First-principles data

amorphous SiO2 with 4.1 OH per nm², reaction O-H* + Hf(OtBu)4 → O-Hf(OtBu)3* + tBuOH (Hf(OtBu)4 = tetrakis(tert-butoxo)hafnium) at a full inhibitor layer of bis(dimethylamino)dimethylsilane (bound by SiMe2(NMe2)2 + H* → SiC4H12N* + C2H7N; 2.1 per nm²), 1.45 nm² cell | r2SCAN+rVV10 (remark: not checked against measurements; one patch of a glass that a learned potential made; the slab has a lower form) | transition-state energy (relative to the separated reactants) 0.63 eV | reaction energy (from the separated reactants to the adsorbed products) -0.11 eV | reaction energy (from the separated reactants to the separated products) 0.12 eV
Ru (0001), bare, reaction Ru(EtCp)2 → C14H17Ru* + H* (by C-H scission; Ru(EtCp)2 = bis(ethylcyclopentadienyl)ruthenium) at a full inhibitor layer of hexanethiol (bound by HexSH → C6H13S* + ½ H2; 5.7 per nm²), less one molecule per cell,, 1.57 nm² cell | rev-vdW-DF2//r2SCAN+rVV10 (remark: not checked against measurements) | transition-state energy (relative to the separated reactants) 1.41 eV | activation barrier (from the adsorbed state) 1.91 eV | shift of the transition-state energy by the inhibitor (inhibited less uninhibited surface, each at its best site) 3.25 eV | reaction energy (from the separated reactants to the adsorbed products) 0.63 eV
TiN(100) (clean surface), reaction Ru(EtCp)(dmpd) → Ru(EtCp)* + dmpd* (Ru(EtCp)(dmpd) = (2,4-dimethylpentadienyl)(ethylcyclopentadienyl)ruthenium) at a full inhibitor layer of aniline (bound by aniline → C6H6N* + ½ H2; 4.5 per nm²), 1.78 nm² cell | optB88-vdW//r2SCAN+rVV10 (remark: not checked against measurements; a surface atom is drawn up, over an unknown barrier; from a constrained structure, not a true saddle; its electronic state is in doubt) | transition-state energy (relative to the separated reactants) 5.72 eV | activation barrier (from the adsorbed state) 6.41 eV | shift of the transition-state energy by the inhibitor (inhibited less uninhibited surface, each at its best site) 5.73 eV
Mo (110), bare, reaction MoOF4 → MoOF4* (between the inhibitors) at a full inhibitor layer of butanethiol (bound by BuSH → C4H9S* + ½ H2; 5.9 per nm²), less one molecule per cell,, 1.54 nm² cell | optB88-vdW//r2SCAN+rVV10 (remark: not checked against measurements; the inhibitors move aside, over an unknown barrier; the top may be a constrained point on the way into the layer) | transition-state energy (relative to the separated reactants) -1.22 eV
W (110), bare, reaction Hf(NMe2)4 → C8H23HfN4* + H* (by C-H scission; Hf(NMe2)4 = tetrakis(dimethylamido)hafnium) at a full inhibitor layer of acetylacetone (enol) (bound by Hacac → C5H7O2* + ½ H2; 2.7 per nm²), 1.48 nm² cell | optB88-vdW//r2SCAN+rVV10 (remark: not checked against measurements; an unconfirmed saddle) | transition-state energy (relative to the separated reactants) 0.94 eV | activation barrier (from the adsorbed state) 1.87 eV | shift of the transition-state energy by the inhibitor (inhibited less uninhibited surface, each at its best site) 3.86 eV
amorphous SiBCN (hydrogen content 8 at.%, cell composition Si28B24N54C8H10), reaction B-C + H2O → B-OH + H-C of one molecule with one B-C bond, at one 1.59 Å bond picked for a low transition state, with the attacked B bonded to 2 N and 1 C, and the leaving C to 3 B and 1 Si at angles of 99°, 116° and 126° to the bond | r2SCAN on r2SCAN+rVV10 geometries (remark: barely checked against measurements; the glass is a bond-switching model; this glass's gap and easiest reactions may be those of defects; probably about 0.2 eV too low, to judge by coupled cluster on molecules) | transition-state energy (relative to the free gas and the empty glass) 0.13 eV | activation barrier (from the molecule's lowest state beside the bond) 0.98 eV
β-Si3N4(0001) with 6.0 OH and 6.0 NH per nm², carrying the product of O-H* + MoO2Br2 → O-MoO2Br* + HBr, reaction MoO2Br* + H2 → MoHO2* + HBr, 1.50 nm² cell | ωB97M-V//r2SCAN+rVV10 with a CCSD(T) cluster correction (remark: not checked against measurements; the reference surface relaxed to a lower form; the slab has a lower form) | transition-state energy (relative to the separated reactants) 1.41 eV | reaction energy (from the separated reactants to the adsorbed products) 0.99 eV
a-HfO2 slab with 6.7 surface OH per nm², reaction O-H* + MoCl5 → O-MoCl4* + HCl at a full inhibitor layer of 3-hexyne (bound by hexyne + H* → C6H11*; 2.5 per nm²), 1.19 nm² cell | optB88-vdW//r2SCAN+rVV10 (remark: not checked against measurements; an unconfirmed saddle; one patch of a glass that a learned potential made) | transition-state energy (relative to the separated reactants) -0.05 eV | shift of the transition-state energy by the inhibitor (inhibited less uninhibited surface, each at its best site) 1.84 eV
bare Cu(111), reaction AlMe3 → AlMe2* + Me* (AlMe3 = trimethylaluminium) at a full inhibitor layer of acetic acid (bound by AcOH → C2H3O2* + ½ H2; 6.7 per nm²), 1.48 nm² cell | r2SCAN+rVV10 (remark: not checked against measurements; from a constrained structure, not a true saddle; the inhibitors move aside, over an unknown barrier) | transition-state energy (relative to the separated reactants) -0.15 eV | activation barrier (from the adsorbed state) 0.23 eV | shift of the transition-state energy by the inhibitor (inhibited less uninhibited surface, each at its best site) 0.77 eV
Si0.5Ge0.5(100)-(2×1):Cl (1 Cl per dimer atom), reaction Cl* + Si2H6 → H* + SiH2(SiH3)Cl, 1.22 nm² cell | r2SCAN+rVV10 (remark: this method missed its lab check on barriers; a lower path may exist; one random arrangement of the alloy) | transition-state energy (relative to the separated reactants) 1.19 eV
a-Al2O3 slab with 7.2 surface OH per nm², reaction O-H* + Hf(NMe2)4 → O-Hf(NMe2)3* + HNMe2 (Hf(NMe2)4 = tetrakis(dimethylamido)hafnium) at a full inhibitor layer of acetic acid (bound by AcOH + OH* → C2H3O2* + H2O; 5.4 per nm²), 1.11 nm² cell | rev-vdW-DF2//r2SCAN+rVV10 (remark: not checked against measurements; one patch of a glass that a learned potential made; the reference layer relaxed to a lower form; the slab has a lower form) | transition-state energy (relative to the separated reactants) 1.30 eV | activation barrier (from the adsorbed state) 2.12 eV
Pt (111), bare, reaction Hf(MeCp)2Me2 → C14H19Hf* + H* (by C-H scission; Hf(MeCp)2Me2 = dimethylbis(methylcyclopentadienyl)hafnium), 1.07 nm² cell | r2SCAN+rVV10 (remark: this method missed its lab check on barriers; a lower path may exist; its electronic state is in doubt) | transition-state energy (relative to the separated reactants) -1.99 eV
amorphous SiOCN (hydrogen content 11 at.%, cell composition Si40O40N18C10H14), reaction Si-C + H2 → Si-H + H-C of one molecule with one Si-C bond, at one 1.84 Å bond picked as typical, with the attacked Si bonded to 1 O, 2 N and 1 C, and the leaving C to 2 H and 2 Si at angles of 106°, 113° and 114° to the bond | rev-vdW-DF2 on r2SCAN+rVV10 geometries (remark: barely checked against measurements; the glass is a bond-switching model; other bonds change too; probably about 0.2 eV too low, to judge by coupled cluster on molecules) | transition-state energy (relative to the free gas and the empty glass) 3.27 eV | activation barrier (from the molecule's lowest state beside the bond) 3.43 eV
Si(100)-(2×1), with one Cl on each dimer atom, etch step Cl(g) → Cl (on its neighbour Si), with the surface's Ge-Si (the named bond) parted (the first reaction of Cl• near the Ge-Si dimer bond of (*Si)2(*SiCl)GeCl; Ge in place of the reacting Si atom), 1.18 nm² cell | RPBE//r2SCAN+rVV10 (remark: r2SCAN+rVV10 missed its lab check on barriers; another bond may react more easily; its electronic state is in doubt; semilocal DFT tends to lower or remove radicals' barriers; the etchant has already bound at the start; the path was followed in a higher electronic state; the saddle may be that of another motion; without the halogen atom's spin-orbit coupling) | transition-state energy (relative to the separated reactants) -0.48 eV
a-Ta2O5 slab with 4.7 surface OH per nm², reaction [C2H5O]* + MoO2Cl2 → Cl* + [C2H5O]MoO2Cl at a full inhibitor layer of ethanol (bound by EtOH + OH* → C2H5O* + H2O; 4.7 per nm²), 1.27 nm² cell | optB88-vdW//r2SCAN+rVV10 (remark: not checked against measurements; from a constrained structure, not a true saddle; one patch of a glass that a learned potential made; the products lie above the transition state; the slab has a lower form) | transition-state energy (relative to the separated reactants) -0.66 eV
hydrogenated a-SiC containing 42 atom % H (Si40C44H60 supercell), reaction Si-CH3 + HF → Si-F + CH4 of one molecule with one Si-CH3 bond, at one 1.88 Å bond picked as typical, with the attacked Si bonded to 4 C, and the leaving C to 3 H and 1 Si at angles of 106°, 108° and 120° to the bond | r2SCAN on r2SCAN+rVV10 geometries (remark: barely checked against measurements; the glass is a bond-switching model; probably about 0.2 eV too low, to judge by coupled cluster on molecules) | transition-state energy (relative to the free gas and the empty glass) 1.84 eV | activation barrier (from the molecule's lowest state beside the bond) 2.05 eV